Simulation summary

| Compound | System | Functional | Ionization potential [eV] |
|---|---|---|---|
| Bi3SbSe6 | sheet, +2% uniaxial strain in its plane, at right angles to a shortest lattice vector, other dimensions held | PBE | 5.55 |